Simulation summary

formula	symmetry	theory	remark	net magnetic moment [μB/atom]
Ba4O3(O2)	Pm	DFT-r2SCAN	-	0.0
Rb6Hg3Ge4O12	No. 1	DFT-r2SCAN	-	0.0
Al2SnAs2	No. 62	HSE06+D3	-	0.0
KPt2P2	No. 139	DFT-r2SCAN	-	0.0
BiCuS2	No. 62	r2SCAN+rVV10	-	0.0
CuAu2	No. 139	DFT-PBEsol	-	0.0
AgSbCl6	No. 148	r2SCAN+rVV10	-	0.0
Bi2MgTe4	No. 166	optB86b-vdW	-	0.0
TiPtSb	No. 216	r2SCAN+rVV10	-	0.3
LaBi2Te3I3	No. 157	HSE06+D3	-	0.0
Cu5In6	No. 123	DFT-PBE	-	0.0
V2FeBe3	No. 194	DFT-r2SCAN	-	0.0
BaPtBi	No. 187	DFT-r2SCAN	-	0.0
RbNaSO4	I-4	r2SCAN+rVV10	-	0.0
TbTl	No. 123	DFT-r2SCAN	4f moments left out; the magnetic order is undecided	0.1
HoZrSb	No. 139	DFT-r2SCAN	4f moments left out; the magnetic order is undecided	0.1
HgGe(BO3)2	No. 148	DFT-r2SCAN	-	0.0
Ru4SnB2	I4/mcm	DFT-r2SCAN	-	0.0
ThRhBi	No. 216	r2SCAN+rVV10	-	0.0
Sc2Ni	I4/mcm	DFT-r2SCAN	-	0.3
copper monotelluride	No. 194	r2SCAN+rVV10	-	0.0
Mn2Cu4InSn	R-3m	DFT-r2SCAN	-	1.0
NaGeN	No. 186	DFT-HSE06	-	0.0
InGe2Se2Br3	No. 160	r2SCAN+rVV10	-	0.0